With LDA, we obtain for Ca2Rh2Fe2AsP3 in C2 (remark: doubtful: it includes the strain energy of another functional's geometry) an energy of mixing from CaRhFeP2 and CaRhFeAs2 in the I-4m2 structure of 3.863 meV/atom.